Formula	Space group	Case	Theory	Remark	Result
adsorbate-free Rh (111) facet	-	surface Rh atom (bonded to 9 Rh, and to S of the adsorbate; 0.1 Å above the adsorbate-free surface's top heavy atom; one of 2 alike) beside intact adsorbed MeSH, surface concentration Γ = 1.01 nm⁻²	r²SCAN on r²SCAN+rVV10 geometries	at best metastable, as a reacted form is lower	ground-state Bader charge of Rh -0.01 e; net Bader charge of the core-ionized rhodium atom, core-hole charge included -0.11 e
an extra Rh atom in amorphous ZrO2	-	charge 0, mean over cells' lowest sites	r2SCAN	a learned potential made the glass	net Bader charge of Rh 0.22 e; total magnetic moment 1 Bohr magnetons
WC	P-6m2	vacancy-mediated Rh diffusion, substituting for C, as a complex with a vacant C site	r2SCAN	-	Bader charge of Rh in the lowest-energy configuration -0.64 e; magnetic moment of Rh in the lowest-energy state 0 Bohr magnetons; relaxation volume Ω_rel of the lowest-energy state 11.2 Å^3; minimum Rh-W distance in the ground state 2.36 angstrom; minimum Rh-C distance in the ground state 2.41 angstrom
an extra Rh atom in amorphous MgAl2O4	-	charge 0, mean over cells' lowest sites	r2SCAN	a learned potential made the glass	net Bader charge of Rh -0.23 e; total magnetic moment 1 Bohr magnetons